Calculated properties

Calculations on Mg₃PtAu₂Ga₃ (space group P6̄2m) with r²SCAN yield an interband part of Im ε(ω) at a photon energy of 0.5 eV of 79, an interband part of Im ε(ω) at a photon energy of 0.75 eV of 77, an interband part of Im ε(ω) at a photon energy of 1 eV of 48, an interband part of Im ε(ω) at a photon energy of 1.25 eV of 39, an interband part of Im ε(ω) at a photon energy of 1.5 eV of 33 and an interband part of Im ε(ω) at a photon energy of 2 eV of 16. With r2SCAN+rVV10, we obtain for BaLa₃S₄ (space group P6₃/mmc) an interband part of Im ε(ω) at a photon energy of 3 eV of 1.9 and an interband part of Im ε(ω) at a photon energy of 5 eV of 4.3. Calculations on Fe₃Rh₄Ge (space group P4/mmm) with r²SCAN yield an interband part of Im ε(ω) at a photon energy of 3 eV of 19 and an interband part of Im ε(ω) at a photon energy of 5 eV of 7.6. With r²SCAN, we obtain for TiRuIrPt (space group Pmmm) an interband part of Im ε(ω) at a photon energy of 0.5 eV of 50, an interband part of Im ε(ω) at a photon energy of 0.75 eV of 29, an interband part of Im ε(ω) at a photon energy of 1 eV of 33, an interband part of Im ε(ω) at a photon energy of 1.25 eV of 29, an interband part of Im ε(ω) at a photon energy of 1.5 eV of 31 and an interband part of Im ε(ω) at a photon energy of 2 eV of 45. With r²SCAN, we obtain for Sc₂Pd₂Al₃ (space group C2/m) an interband part of Im ε(ω) at a photon energy of 3 eV of 9.0 and an interband part of Im ε(ω) at a photon energy of 5 eV of 9.3. Calculations on Cu3Au-type Mn₃Rh with r²SCAN yield an interband part of Im ε(ω) at a photon energy of 0.5 eV of 18, an interband part of Im ε(ω) at a photon energy of 0.75 eV of 21, an interband part of Im ε(ω) at a photon energy of 1 eV of 26, an interband part of Im ε(ω) at a photon energy of 1.25 eV of 30, an interband part of Im ε(ω) at a photon energy of 1.5 eV of 45 and an interband part of Im ε(ω) at a photon energy of 2 eV of 28. With r2SCAN+rVV10, we obtain for Ag₂ZnAlSe₄ (space group I4̄) an interband part of Im ε(ω) at a photon energy of 0.5 eV of 16, an interband part of Im ε(ω) at a photon energy of 0.75 eV of 5.1, an interband part of Im ε(ω) at a photon energy of 1 eV of 4.8, an interband part of Im ε(ω) at a photon energy of 1.25 eV of 5.0, an interband part of Im ε(ω) at a photon energy of 1.5 eV of 1.5 and an interband part of Im ε(ω) at a photon energy of 2 eV of 0.84. Calculations on Hf6IrBi2 (space group P-62m) with r²SCAN yield an interband part of Im ε(ω) at a photon energy of 3 eV of 14 and an interband part of Im ε(ω) at a photon energy of 5 eV of 13. With r²SCAN, we obtain for BaSrSi₂ (space group Amm2) an interband part of Im ε(ω) at a photon energy of 3 eV of 12 and an interband part of Im ε(ω) at a photon energy of 5 eV of 6.2. With r²SCAN, we obtain for ErRh₂B₂C (space group I4/mmm) an interband part of Im ε(ω) at a photon energy of 0.5 eV of 21, an interband part of Im ε(ω) at a photon energy of 0.75 eV of 24, an interband part of Im ε(ω) at a photon energy of 1 eV of 27, an interband part of Im ε(ω) at a photon energy of 1.25 eV of 23, an interband part of Im ε(ω) at a photon energy of 1.5 eV of 20 and an interband part of Im ε(ω) at a photon energy of 2 eV of 18. With r²SCAN, we obtain for Zn6P5 (space group R-3c) an interband part of Im ε(ω) at a photon energy of 0.5 eV of 18, an interband part of Im ε(ω) at a photon energy of 0.75 eV of 9.2, an interband part of Im ε(ω) at a photon energy of 1 eV of 5.3, an interband part of Im ε(ω) at a photon energy of 1.25 eV of 3.2, an interband part of Im ε(ω) at a photon energy of 1.5 eV of 2.6 and an interband part of Im ε(ω) at a photon energy of 2 eV of 1.5. Calculations on MgZr2Rh3 (space group P4/mmm) with r²SCAN yield an interband part of Im ε(ω) at a photon energy of 0.5 eV of 65, an interband part of Im ε(ω) at a photon energy of 0.75 eV of 41, an interband part of Im ε(ω) at a photon energy of 1 eV of 34, an interband part of Im ε(ω) at a photon energy of 1.25 eV of 26, an interband part of Im ε(ω) at a photon energy of 1.5 eV of 19 and an interband part of Im ε(ω) at a photon energy of 2 eV of 14. Calculations on BaMg₂InGe (space group I4mm) with r²SCAN yield an interband part of Im ε(ω) at a photon energy of 0.5 eV of 10, an interband part of Im ε(ω) at a photon energy of 0.75 eV of 8.4, an interband part of Im ε(ω) at a photon energy of 1 eV of 18, an interband part of Im ε(ω) at a photon energy of 1.25 eV of 22, an interband part of Im ε(ω) at a photon energy of 1.5 eV of 22 and an interband part of Im ε(ω) at a photon energy of 2 eV of 19. With r²SCAN, we obtain for Ca₇Mg (space group Fm3̄m) an interband part of Im ε(ω) at a photon energy of 0.5 eV of 42, an interband part of Im ε(ω) at a photon energy of 0.75 eV of 19, an interband part of Im ε(ω) at a photon energy of 1 eV of 19, an interband part of Im ε(ω) at a photon energy of 1.25 eV of 14, an interband part of Im ε(ω) at a photon energy of 1.5 eV of 10 and an interband part of Im ε(ω) at a photon energy of 2 eV of 4.0. Calculations on CaAu₄InGa₂ (space group R3̄m) with r²SCAN yield an interband part of Im ε(ω) at a photon energy of 0.5 eV of 72, an interband part of Im ε(ω) at a photon energy of 0.75 eV of 50, an interband part of Im ε(ω) at a photon energy of 1 eV of 53, an interband part of Im ε(ω) at a photon energy of 1.25 eV of 37, an interband part of Im ε(ω) at a photon energy of 1.5 eV of 32 and an interband part of Im ε(ω) at a photon energy of 2 eV of 20. Calculations on Mg₂GaAl (space group P4/mmm) with r²SCAN yield an interband part of Im ε(ω) at a photon energy of 0.5 eV of 54, an interband part of Im ε(ω) at a photon energy of 0.75 eV of 25, an interband part of Im ε(ω) at a photon energy of 1 eV of 18, an interband part of Im ε(ω) at a photon energy of 1.25 eV of 23, an interband part of Im ε(ω) at a photon energy of 1.5 eV of 37 and an interband part of Im ε(ω) at a photon energy of 2 eV of 34. Calculations on Ca5Ni3 (space group I4/mcm) with r²SCAN yield an interband part of Im ε(ω) at a photon energy of 3 eV of 8.2 and an interband part of Im ε(ω) at a photon energy of 5 eV of 2.1. Calculations on YNiGa₂ (space group Cmcm) with r²SCAN yield an interband part of Im ε(ω) at a photon energy of 3 eV of 12 and an interband part of Im ε(ω) at a photon energy of 5 eV of 9.2. With r²SCAN, we obtain for Ca₄NiZn₃ (space group Pmm2) an interband part of Im ε(ω) at a photon energy of 3 eV of 4.8 and an interband part of Im ε(ω) at a photon energy of 5 eV of 2.9. Calculations on Ti₂InC MAX phase with r²SCAN yield an interband part of Im ε(ω) at a photon energy of 3 eV of 13 and an interband part of Im ε(ω) at a photon energy of 5 eV of 11. With r2SCAN+U, we obtain for Ba₂NiPaO₆ (space group Fm3̄m) an interband part of Im ε(ω) at a photon energy of 0.5 eV of 11, an interband part of Im ε(ω) at a photon energy of 0.75 eV of 3.6, an interband part of Im ε(ω) at a photon energy of 1 eV of 1.2, an interband part of Im ε(ω) at a photon energy of 1.25 eV of 1.2, an interband part of Im ε(ω) at a photon energy of 1.5 eV of 0.92 and an interband part of Im ε(ω) at a photon energy of 2 eV of 0.24. With r²SCAN, we obtain for FeNi₃ (space group R3̄m) an interband part of Im ε(ω) at a photon energy of 0.5 eV of 67, an interband part of Im ε(ω) at a photon energy of 0.75 eV of 39, an interband part of Im ε(ω) at a photon energy of 1 eV of 25, an interband part of Im ε(ω) at a photon energy of 1.25 eV of 24, an interband part of Im ε(ω) at a photon energy of 1.5 eV of 25 and an interband part of Im ε(ω) at a photon energy of 2 eV of 22. Calculations on NbNiPt5 (space group P4/mmm) with r²SCAN yield an interband part of Im ε(ω) at a photon energy of 0.5 eV of 39, an interband part of Im ε(ω) at a photon energy of 0.75 eV of 29, an interband part of Im ε(ω) at a photon energy of 1 eV of 34, an interband part of Im ε(ω) at a photon energy of 1.25 eV of 36, an interband part of Im ε(ω) at a photon energy of 1.5 eV of 28 and an interband part of Im ε(ω) at a photon energy of 2 eV of 30. Calculations on Zr₃ZnAl₂ (space group P4/mmm) with r²SCAN yield an interband part of Im ε(ω) at a photon energy of 0.5 eV of 54, an interband part of Im ε(ω) at a photon energy of 0.75 eV of 31, an interband part of Im ε(ω) at a photon energy of 1 eV of 32, an interband part of Im ε(ω) at a photon energy of 1.25 eV of 24, an interband part of Im ε(ω) at a photon energy of 1.5 eV of 19 and an interband part of Im ε(ω) at a photon energy of 2 eV of 17.